Calculated properties

With PBEsol, we obtain for Cu2ZnSnO4 [P-3m1] a spin polarization near the Fermi level of -42.91 % and a maximum atom-resolved spin moment of 0.170 Bohr magnetons.